Simulation summary

| formula | space group | case | method | remark | result | experimental value |
|---|---|---|---|---|---|---|
| AlV3O6 | Cm, No. 8 | - | PBEsol | doubtful: the cell and its end members may not have kept one structure | energy of mixing from Al2O3 and V2O3 in the C2/m structure 61.66 meV/atom | - |
| SnS (tin monosulfide) | Cmc2_1, No. 36 | sheet, 2 layers | HISS | - | ionization potential 5.25 eV | SnS (Pnma): ionisation energy 4.71 eV (single crystal, 300 K, XPS) |
| Ag2RhCl6 | R-3, No. 148 | sheet, 1 layer | LDA | - | calculated band gap 0.00 eV | - |
| tungstenite (tungsten disulfide) | P6_3/mmc, No. 194 | zirconium on the tungsten site, 1 in 8 | DD-r²SCANH | doubtful: the moment doesn't fit the electron count, so bands are partly filled on this k-mesh | net spin moment of the cell 1.5 μB; largest spin moment on one atom 0.257 μB | - |
| Sc2Au3Ag | P4mm, No. 99 | - | PET-OMAD-S (machine-learned potential) | - | lowest optical phonon at the zone centre (negative if imaginary) 67.61 cm⁻¹ | - |
| chalcopyrite-type zinc germanium phosphide | - | bromine on the phosphorus site, 1 in 16 | r²SCANh | - | calculated gap between filled and empty levels 0.827 eV | - |
| LiZnCl3 | C2/m, No. 12 | sheet, 2 layers | HSE06+D3 | - | mean distance to the nearest neighbour 2.305 Å; height between the outermost atoms 18.35 Å; mean spacing of the layers 10.08 Å | - |
| FeCo4Al5 | P4/mmm, No. 123 | (110) slab, 4.0 Å film | r2SCAN | - | net magnetic moment 0.80 μB per atom | - |
| Zr3IrRh2Zn3 | P-62m, No. 189 | (10-10) slab, 18.8 Å film | PET-OMAD-S (machine-learned potential) | - | surface energy 1.91 J/m² | - |
| NbMo2Se6 | Cm, No. 8 | - | r2SCAN | doubtful: it includes the strain energy of another functional's geometry | formation energy -0.82 eV per atom | - |
| Ti6GaSi | P-6m2 | Ge substituting for Si, 1 in 6 | r2SCAN | - | substitution energy 0.15 eV | - |
| In2GaAl4P7 | Imm2, No. 44 | neutral aluminum on the indium site, 28-atom cell, from the pure elements | r2SCAN | - | formation energy -0.78 eV | - |
| GaBNP | - | neutral gallium on the boron site in a sheet, 32-atom cell | HSE06 | - | electron affinity 3.69 eV | - |
| Cu3Sn | P63/mmc | Ta substituting for Cu, 1 in 18 | optB88-vdW | - | density of states within about 0.4 eV of the Fermi level 0.330 states/eV per atom | - |
| Ti8MnFe5Pd2 | I4/mmm, No. 139 | - | PBEsol | - | net magnetic moment 0.01 μB per atom | - |
| In5Se | Cm, No. 8 | - | LDA | - | density of states within about 0.2 eV of the Fermi level 0.379 states/eV per atom | - |